Computed values

R-Nb2O5 (C2/m) by PBE+U => hole mass (harmonic mean over directions) 1.942 m_e
RbCsGe₂Cl₆ (P4/mmm) by PBE => hole mass (harmonic mean over directions) 0.065 m_e
HfSiC₂ (P3m1) by SCAN => hole mass (harmonic mean over directions) 0.981 m_e
BiNaSeTe (P3m1) by PBE => hole mass (harmonic mean over directions) 0.257 m_e